DFT results

Si₄Ge₂SnC (space group No. 8) was studied in DFT-PBEsol, where its electronic DOS in a window of about ±0.4 eV centered on the Fermi energy equals 0.205 states/eV per atom, its ω_max(Γ) of the simulation cell equals 756.3 cm-1 and its mixing energy relative to Si₂GeSn and Si₂GeC in the Cm structure equals 138.8 meV atom⁻¹.

bcc SF6 (space group Im-3m) (at 8 GPa) was studied in rVV10, where its calculated minimum direct energy gap equals 5.599 eV.

SnTaNbO6 (space group Cm) (-0.5% biaxial strain in the (001) plane) was studied in SevenNet-l3i5 (machine-learned potential), where its atomic volume equals 14.9 Å^3/atom.

Within DFT-r2SCAN, 2H-YCuO2 (space group P63/mmc) (+1.2% shear strain between [11-20] and [1-100]) is found to have a static dielectric constant of 10.3.

Within r2SCAN+SOC, TiMoN (space group No. 129) is found to have an atomic volume of 11.8 Å^3/atom.

B₅PAsSb₃ (space group No. 160) (+0.75% (101̄0) biaxial strain) was studied in DFT-HSE06 (remark: without LO-TO splitting), where its highest-frequency Γ mode without LO–TO splitting equals 758 cm-1.

Within optPBE-vdW, LiHTe (space group No. 40) is found to have a lowest optical-branch frequency at the BZ center (negative for an imaginary mode) of 57.77 cm-1.

Cu₄Si (space group No. 87) was studied in DFT-PBEsol, where its formation energy equals -0.09 eV per atom.

Within DFT-PBEsol, SrMgGa₄ (space group No. 191) is found to have a resistivity ρ at 300 K of 20.8 μΩ-cm.

Mg₂CdNi₃Zn₂ (space group No. 71) was studied in r2SCAN+rVV10, where its formation energy equals -0.09 eV per atom.

Within MS2, SrRuCdH₆ (space group No. 8) (remark: doubtful: it includes the strain energy of another functional's geometry) is found to have a formation energy of -0.31 eV per atom.

Cd₄S₃Te (space group No. 8) (-1.5% [100] uniaxial strain) was studied in PBEsol+D3(BJ), where its strain energy per atom equals 0.792 meV atom⁻¹ and its uniaxial tensile stress (negative in compression) equals -0.561 GPa.